Calculated properties

Within Boltzmann equation in PET-OMat, on a structure that the potential relaxed and DFT didn't, tetragonal Rb₄UO₅ (I4) (temperature: 300) is found to have a share of the lattice thermal conductivity that is tunnelling between modes at 300 K by the Boltzmann equation in a learned potential of 9 %, a share of the heat-carrying phonons' scattering that is by four-phonon collisions at 300 K by the Boltzmann equation in a learned potential of 11 % and a free path beyond which half of the heat is carried at 300 K by the Boltzmann equation in a learned potential of 24.3 nm.
Within Boltzmann equation in PET-MAD, on a structure that the potential relaxed and DFT didn't, tetragonal ThAgAsO (P4/nmm) (temperature: 300) is found to have a share of the lattice thermal conductivity that is tunnelling between modes at 300 K by the Boltzmann equation in a learned potential of 4 %, a share of the heat-carrying phonons' scattering that is by four-phonon collisions at 300 K by the Boltzmann equation in a learned potential of 14 % and a free path beyond which half of the heat is carried at 300 K by the Boltzmann equation in a learned potential of 6.4 nm.